Simulation summary

formula & space group & functional & enthalpy of formation [eV/atom] \\
\hline
CaCu2P4 & I4/mmm, no. 139 & SevenNet-0 (machine-learned potential) & -0.39 \\
Sc2AgAl & Cmcm & HSE06 & -0.41 \\
YInGaAlN4 & Pm, no. 6 & r2SCAN & -0.91 \\
YHfIr2Al & I-4m2, no. 119 & r2SCAN & -0.95 \\